Ni3In (space group I4/mmm), (100) surface, 3.8 Å film by vdW-DF-C09 => work function 4.47 eV
ScTiIr, slab model of the (001) surface, thickness t ≈ 8 Å (ordered-cell indices), La substitution at the outermost Sc sites by PBEsol => work function 2.60 eV
Ti4TaN4 (100) (space group I4/m, tetragonal), thickness t = 10.0 Å by HISS => work function 2.81 eV
MnFe4 (010) (space group Fmmm, orthorhombic), thickness t = 7.8 Å by PBEsol (remark: doubtful) => work function 4.93 eV
RuIr3 (111) (space group Pm-3m, cubic), thickness t = 6.6 Å by HSE06 => work function 5.11 eV
Sc3Ir2In3 (10-10) (space group P-62m, hexagonal), thickness t = 12.8 Å by BEEF-vdW => work function 3.71 eV
W3Cr (space group Fm-3m), (110) surface, 6.5 Å film by PBEsol => work function 4.94 eV
CaY2Ru (110) (space group P4/mmm, tetragonal), thickness t = 9.6 Å by rev-vdW-DF2 => work function 3.20 eV